## LaNi₂P₂ (space group I4/mmm, no. 139), -2% uniaxial strain along [110]
PBE results
density of states within about 0.2 eV of the Fermi level: 0.403 states/eV per atom
energy relative to the unstrained cell: 3.374 meV/atom
uniaxial stress, positive in tension: -3.483 GPa

## SrSnTi₂Se₆ (space group P4/mmm, no. 123)
PBE results
remark: doubtful
density of states within about 0.2 eV of the Fermi level: 0.372 states/eV per atom

## Zr₂Ti₂CN₃ (space group R3̄m, no. 166)
PBEsol results
density of states within about 0.2 eV of the Fermi level: 0.328 states/eV per atom

## NbP (space group Pnma)
PBE results
density of states within about 0.2 eV of the Fermi level: 0.378 states/eV per atom

## HfWSe₅ (space group I4mm, no. 107), at 1 GPa
PBE results
density of states within about 0.2 eV of the Fermi level: 0.572 states/eV per atom

## B2 TaRu
PBEsol results
density of states within about 0.2 eV of the Fermi level: 1.496 states/eV per atom
mean Fermi velocity: 3.475 10⁵ m/s

## Li₂CdPb (space group Fm3̄m, no. 225)
LDA results
density of states within about 0.2 eV of the Fermi level: 0.328 states/eV per atom

## AlAg (space group R-3m), on the lattice of AlCu
PBEsol results
density of states within about 0.2 eV of the Fermi level: 0.320 states/eV per atom

## HfMoN₂ (space group P6̄m2, no. 187)
LDA results
density of states within about 0.2 eV of the Fermi level: 0.291 states/eV per atom
mean Fermi velocity: 2.387 10⁵ m/s

## NbSeTe (space group P6₃mc, no. 186), on the lattice of MoSeTe
LDA results
density of states within about 0.2 eV of the Fermi level: 1.199 states/eV per atom

## rock-salt InTe, at 1 GPa
PBE results
density of states within about 0.2 eV of the Fermi level: 0.489 states/eV per atom

## Ga-I
PBE results
density of states within about 0.2 eV of the Fermi level: 0.227 states/eV per atom
mean Fermi velocity: 7.569 10⁵ m/s

## BaSrMn₂O₆ (space group Fm3̄m, no. 225)
PBE results
remark: not the ground state; doubtful
density of states within about 0.2 eV of the Fermi level: 0.341 states/eV per atom
spin polarisation near the Fermi level: 95.36 %

## WNb₃ (space group P4/mmm, no. 123), +1.6% biaxial strain in the (100) plane
PW91 results
density of states within about 0.2 eV of the Fermi level: 1.114 states/eV per atom
energy relative to the unstrained cell: 3.672 meV/atom
mean in-plane stress, positive in tension: 2.391 GPa

## Ru₄SiPd (space group P6̄m2, no. 187)
WC results
density of states within about 0.2 eV of the Fermi level: 1.402 states/eV per atom
spin polarisation near the Fermi level: 4.95 %
largest spin moment on one atom: 0.559 μB

## NbWS₄, nanosheet, on the lattice of NbWSe4
PBE results
density of states within about 0.2 eV of the Fermi level: 0.382 states/eV per atom

## Cd₂SeTe (space group P4/mmm, no. 123), at 1.5 GPa
MS2 results
density of states within about 0.2 eV of the Fermi level: 0.303 states/eV per atom
mean Fermi velocity: 4.573 10⁵ m/s

## TiWAl₆ (space group C2/m, no. 12), -1.5% uniaxial strain along [010]
PBEsol results
density of states within about 0.2 eV of the Fermi level: 0.217 states/eV per atom
energy relative to the unstrained cell: 1.967 meV/atom
uniaxial stress, positive in tension: -2.770 GPa

## Hf (space group Ibam, no. 72)
PBEsol results
density of states within about 0.2 eV of the Fermi level: 0.922 states/eV per atom
energy relative to the hcp structure: 41.23 meV/atom

## CoCuAl5 (space group Cm), +1.2% uniaxial strain along [010]
LAK results
density of states within about 0.2 eV of the Fermi level: 0.312 states/eV per atom

## PtInAl₂ (space group P3̄m1, no. 164)
SCAN results
density of states within about 0.2 eV of the Fermi level: 0.303 states/eV per atom
mean Fermi velocity: 9.663 10⁵ m/s

## Sr₂CuTlO₅ (space group P4/mmm, no. 123), on the lattice of Ba2CuTlO5
AM05+U results
remark: doubtful
density of states within about 0.2 eV of the Fermi level: 0.474 states/eV per atom

## HfTi3N4 (space group R-3m), +2% uniaxial strain along [0001]
PBEsol results
density of states within about 0.2 eV of the Fermi level: 0.369 states/eV per atom
energy relative to the unstrained cell: 4.791 meV/atom
uniaxial stress, positive in tension: 8.023 GPa

## Li₂AgIn (space group F4̄3m, no. 216)
PBE results
density of states within about 0.2 eV of the Fermi level: 0.330 states/eV per atom
mean Fermi velocity: 10.14 10⁵ m/s